DFT results

AlInPSb in Pmm2, #25, under uniaxial strain of +1.2% in the [001] direction | DFT-PBEsol (remark: without LO-TO splitting) | highest-frequency Γ mode without LO–TO splitting 365 1/cm
Cd$_2$STe in P$\bar{4}$m2, #115, under biaxial strain of +0.5% in the (110) plane | Stillinger-Weber (force field) (remark: without LO-TO splitting) | highest-frequency Γ mode without LO–TO splitting 361 1/cm